Computed values

Mg2Cd3SSe4 (Imm2) / GLLB-SC / harmonic mean of the directional hole effective masses: 0.719 mₑ
NH4Br (Imm2) / GGA-PBEsol (remark: doubtful: two programs disagree under PBEsol; without LO-TO splitting) / highest optical phonon frequency at Γ: 3226 1/cm; vs experiment: NH4Br (phase II, disordered cubic (CsCl type), P-43m): highest zone-centre phonon = 3135 cm⁻¹ (single crystal, 300 K, F2 N-H stretch (nu3), highest Raman-active fundamental, Raman scattering)